[r²SCAN] Ir2In2Ga (space group Ibam): field gradient Vzz (Ir) = 5.49 ×10²¹ V/m², field gradient's asymmetry (Ir) = 0.53, quadrupole coupling size (Ir) = 108 MHz, highest NQR line (Ir) = 56.7 MHz
[r2SCAN+rVV10] BaPdPtBi2 (space group P21/m): field gradient Vzz (Pt) = 10.6 ×10²¹ V/m², field gradient's asymmetry (Pt) = 0.89
[r2SCAN+rVV10] Cs2LiIrCl6 (space group P-3m1): field gradient Vzz (Ir) = 0.54 ×10²¹ V/m², field gradient's asymmetry (Ir) = 0.00, quadrupole coupling size (Ir) = 10.7 MHz, highest NQR line (Ir) = 5.37 MHz
[r²SCAN] CaPtSi (space group Pnma): field gradient Vzz (Pt) = 18.8 ×10²¹ V/m², field gradient's asymmetry (Pt) = 0.37